formula & space group & case & method & remark & result \\
\hline
Cs2Ga3 & I4/mmm & - & r²SCAN+SOC & doubtful: the gap is so narrow that the bands may be crossed or inverted & theoretical direct band gap 0.272 eV \\
tetragonal Ba3MgAg2 & P4/mmm, no. 123 & (1 1 0) face, 11.4 Å film & MS-B86bl & - & theoretical E_gap 0.00 eV \\